DFT results

Crystal	Space group	Method	Result
Tl₂CdSnSe₄	I-42m	r2SCAN+rVV10 shifted to the HSE06 gap	refractive index perpendicular to the c axis at 589 nm 3.55; refractive index nc at 589 nm 3.46
NaWO₂(PO₄)	P2₁/c	r2SCAN shifted to the HSE06 gap	index of refraction along a at a wavelength of 589 nm 1.77; index of refraction for b-polarized light (589 nm) 1.86; RI (λ = 589 nm, ⊥ ab plane) 1.89
BiP₅O₁₄	Pnma	r2SCAN shifted to the HSE06 gap with spin–orbit coupling	index of refraction along a at a wavelength of 589 nm 1.69; index of refraction for b-polarized light (589 nm) 1.69; refractive index nc at 589 nm 1.70
C₁₈H₁₄N₂O₄Zn	C2/c	r2SCAN+rVV10 shifted to the HSE06 gap	refractive index nc at 589 nm 1.57; index of refraction for b-polarized light (589 nm) 1.82; RI (589 nm, ⊥ bc plane) 1.84
RbHgPdF6	C2	r2SCAN shifted to the HSE06 gap	refractive index at 18° from [001] at a wavelength of 589 nm 1.54; RI at 589 nm (vibration direction 20° from a) 1.62; index of refraction for b-polarized light (589 nm) 1.63
RbKSn₂Bi₂	P3m1	r2SCAN+rVV10 shifted to the HSE06 gap	refractive index perpendicular to the c axis at 589 nm 4.67; refractive index nc at 589 nm 3.02
NdBN2	R-3c	r2SCAN shifted to the HSE06 gap	refractive index perpendicular to the c axis at 589 nm 2.51; refractive index nc at 589 nm 2.42
Mg14NiVO16	Pmmm	r2SCAN+U shifted to the HSE06 gap	index of refraction along a at a wavelength of 589 nm 1.77; index of refraction for b-polarized light (589 nm) 1.75; refractive index nc at 589 nm 1.75
hexagonal sodium phosphide	-	r2SCAN shifted to the HSE06 gap	refractive index perpendicular to the c axis at 589 nm 2.83; refractive index nc at 589 nm 3.06
C₁₀H₁₄N₂O₄S	P-1	r2SCAN+rVV10 shifted to the HSE06 gap	refractive index at 47° from [001] at a wavelength of 589 nm 1.50; refractive index for 589 nm light polarised at an angle of 42° to the b-axis 1.78; RI at 589 nm (vibration direction 29° from a) 1.91
Rb₂EuMgSb₂	P-4m2	r2SCAN+rVV10 shifted to the HSE06 gap	refractive index perpendicular to the c axis at 589 nm 2.88; refractive index nc at 589 nm 2.71
type-d potassium copper trifluoride	-	r2SCAN shifted to the HSE06 gap	refractive index perpendicular to the c axis at 589 nm 1.71; refractive index nc at 589 nm 1.66
Li₂FeV(PO₄)₂(OH)₂	P-1	r2SCAN+U shifted to the HSE06 gap	refractive index for 589 nm light polarised at an angle of 28° to the b-axis 1.80; RI at 589 nm (vibration direction 28° from a) 1.83; refractive index at 34° from [001] at a wavelength of 589 nm 1.85
C₄H₈Cl₃MoO₂	P-1	r2SCAN+rVV10 shifted to the HSE06 gap	RI at 589 nm (vibration direction 38° from a) 1.81; refractive index at 39° from [001] at a wavelength of 589 nm 1.85; refractive index for 589 nm light polarised at an angle of 50° to the b-axis 1.91
RbPuTeBr₂	Cmcm	r2SCAN+rVV10 shifted to the HSE06 gap	index of refraction along a at a wavelength of 589 nm 2.14; index of refraction for b-polarized light (589 nm) 2.04; refractive index nc at 589 nm 2.21
Cs₂RbPbBr₅	Immm	r2SCAN shifted to the HSE06 gap with spin–orbit coupling	index of refraction along a at a wavelength of 589 nm 2.08; index of refraction for b-polarized light (589 nm) 1.85; refractive index nc at 589 nm 1.87
CoIn₂Te₄	I-42m	r2SCAN+rVV10 shifted to the HSE06 gap	refractive index perpendicular to the c axis at 589 nm 3.83; refractive index nc at 589 nm 4.22
CuCrSe2	R3m	r2SCAN shifted to the HSE06 gap	refractive index perpendicular to the c axis at 589 nm 4.16; refractive index nc at 589 nm 3.87
C2H5N3NaO4PS	P-1	r2SCAN+rVV10 shifted to the HSE06 gap	refractive index at 50° from [001] at a wavelength of 589 nm 1.57; refractive index for 589 nm light polarised at an angle of 27° to the b-axis 1.73; RI at 589 nm (vibration direction 46° from a) 1.83
FrAgUSe₃	Cmcm	r2SCAN+rVV10 shifted to the HSE06 gap	index of refraction along a at a wavelength of 589 nm 2.67; index of refraction for b-polarized light (589 nm) 2.31; refractive index nc at 589 nm 2.84
KRaUO₄	I4mm	r2SCAN+U shifted to the HSE06 gap	refractive index perpendicular to the c axis at 589 nm 1.90; refractive index nc at 589 nm 1.97
boron diselenide	P2₁/c	r2SCAN+rVV10 shifted to the HSE06 gap	n (λ = 589 nm, E nearly ⊥ ab) 1.91; RI at 589 nm (vibration direction 7° from a) 2.60; index of refraction for b-polarized light (589 nm) 2.85
ottemannite tin sesquisulfide	-	r2SCAN+rVV10 shifted to the HSE06 gap	index of refraction along a at a wavelength of 589 nm 3.23; index of refraction for b-polarized light (589 nm) 3.29; refractive index nc at 589 nm 3.52
Th₄Cm₃O₁₄	C2/m	r2SCAN shifted to the HSE06 gap	index of refraction along a at a wavelength of 589 nm 2.42; RI (λ = 589 nm, ⊥ ab plane) 2.48; index of refraction for b-polarized light (589 nm) 2.57